Simulation summary

| compound | space group | system | method | average Hubbard interaction ⟨U⟩ by the linear-response (LR) method at the r2SCAN level [eV] | mean linear-response V (metal–ligand, r2SCAN) [eV] |
|---|---|---|---|---|---|
| CdFeS2 | No. 115 | element: Fe | r²SCAN+U+V | 5.94 | 0.35 |
| AlCrVS4 | No. 26 | element: Cr | r²SCAN+U+V | 5.59 | 0.30 |
| Co2Mn3F10 | C2/m | element: Mn | r²SCAN+U+V | 4.62 | 1.05 |
| KMo2F7 | No. 225 | element: Mo | r²SCAN+U+V | 4.12 | 1.39 |
| ε-FeO(OH) | Pmn21 | element: Fe | r²SCAN+U+V | 5.35 | 0.89 |
| spinel CuFeCr4S8 | - | element: Fe | r²SCAN+U+V | 5.41 | 0.65 |
| NaMnF5 | No. 71 | element: Mn | r²SCAN+U+V | 5.14 | 1.25 |
| FeB2O3F2 | No. 13 | element: Fe | r²SCAN+U+V | 6.09 | 0.79 |
| Co2TeO6 | No. 136 | element: Co | r²SCAN+U+V | 7.85 | 1.26 |
| K3Cr4F12 | No. 148 | element: Cr | r²SCAN+U+V | 6.45 | 1.70 |
| CuNiF5 | No. 5 | element: Cu | r²SCAN+U+V | 5.82 | 0.76 |
| Li3Fe(PO4)2 | No. 12 | - | r²SCAN+U+V | 5.61 | 1.16 |
| FeSO4 | No. 82 | element: Fe | r²SCAN+U+V | 7.36 | 1.49 |
| α-MoCl3 | - | element: Mo | r²SCAN+U+V | 3.32 | 0.21 |
| Rb2TcF6 | No. 164 | element: Tc | r²SCAN+U+V | 2.95 | 1.79 |
| LiCoFeF6 | No. 150 | element: Co | r²SCAN+U+V | 6.26 | 0.88 |
| Cr2F5 | No. 2 | element: Cr | r²SCAN+U+V | 5.37 | 1.11 |
| Fe2P2O7 | No. 12 | element: Fe | r²SCAN+U+V | 6.70 | 1.03 |
| MoF3 | No. 167 | element: Mo | r²SCAN+U+V | 3.94 | 1.20 |
| NaCuNiF6 | No. 7 | element: Cu | r²SCAN+U+V | 5.61 | 0.85 |
| FeCl2 | No. 58 | element: Fe | r²SCAN+U+V | 5.58 | 0.16 |
| Ba2Fe2O5 | I-42m | element: Fe | r²SCAN+U+V | 5.60 | 1.31 |